Computed values

LDA gives a sheet of Hf5S5Se3Te2 in Cm (1 ML) (remark: doubtful) an ionization energy of 5.2 eV.
PBEsol gives the (100) surface plane of CsMgBi in P4/nmm (film thickness 7.5 Å) an ionization energy of 3.3 eV.
HSE06+D3 gives a sheet of ZrSnS4 in Cm (N = 2 layers) an ionization energy of 7.3 eV.
r2SCAN gives a (11-20) film of SrGeF (about 8 Å thick (on the ordered crystal's own axes), with Sn for the outermost Ge) an ionization energy of 3.6 eV.